DFT results

LAK on r²SCAN geometries run on amorphous phase of In-Ga-Zn-O with 2:1:1 cation stoichiometry, O atom (bonded to 2 In and 1 Ga; to 3 In and 1 Ga without the defect; 3.45 Å from the defect) at interstitial H (charge +1; as a hydroxyl; nearest metals Ga at 2.3 Å, Zn at 2.5 Å, In at 2.7 Å, Ga at 2.7 Å and Zn at 2.8 Å) (remark: such values missed their lab check; a learned potential made the glass) finished: nuclear quadrupole coupling constant C_Q of ¹⁷O = -2.17 MHz
LAK on r²SCAN geometries run on amorphous In-Ga-Zn oxide (In:Ga:Zn = 1:3:6), O atom (bonded to 1 Ga and 3 Zn; 3.02 Å from the defect) at an O vacancy holding one H (charge -1; as H on metal; the missing O was bonded to 1 In and 2 Zn; nearest metals Zn at 1.8 Å, In at 2.1 Å, Zn at 2.8 Å, Zn at 2.8 Å and Zn at 3.0 Å) (remark: such values missed their lab check; a learned potential made the glass; it may ionize in a larger cell; metals trap two of the electrons, and in HSE06 such forms are almost never as stable as charge +1) finished: nuclear quadrupole coupling constant C_Q of ¹⁷O = 0.78 MHz
HSE06 on r²SCAN geometries run on amorphous In-Zn oxide (In:Zn = 5:1), O atom (bonded to 3 In and 1 Zn; 3.33 Å from the defect) at interstitial H (charge +1; as a hydroxyl; nearest metals In at 2.6 Å, In at 2.7 Å, In at 2.7 Å, In at 2.8 Å and In at 3.0 Å) (remark: such values missed their lab check; a learned potential made the glass) finished: nuclear quadrupole coupling constant C_Q of ¹⁷O = 3.86 MHz
LAK on r²SCAN geometries run on gallium zinc oxide (amorphous, 1 Ga per 2 Zn), O atom (bonded to 1 Ga and 3 Zn at 1.82 to 2.40 Å), defect-free, quenched sample 1 (remark: such values missed their lab check; a learned potential made the glass) finished: nuclear quadrupole coupling constant C_Q of ¹⁷O = 3.23 MHz